Computed values

## SiH4 adsorbed on fluorinated MgO(111), with 13.1 bridging F per nm², associative (non-dissociative) adsorption at 1.09 nm⁻²
HSE06-D3//r2SCAN+rVV10 results
remark: not checked against measurements
E_ads (negative for stable adsorption): -0.27 eV